First-principles data

At the PBEsol ΔSCF on r2SCAN+rVV10 geometries level, a surface In atom (bonded to 5 O, and to F of the adsorbate; 1.2 Å below the adsorbate-free surface's top heavy atom; one of 4 alike) beside reacted MoF6 (split into F5MoO (with O from the slab, on In) and F (on In)) on bare bixbyite In2O3(111) (coverage 0.56 per nm²) (remark: its lab check passed, but had no case like this; its calibration, in a metal, may not carry over; other products may be lower) shows an In 3d5/2 binding energy (referenced to the vacuum level of the adsorbate-free surface, calibrated to one measured line) of 449.49 eV.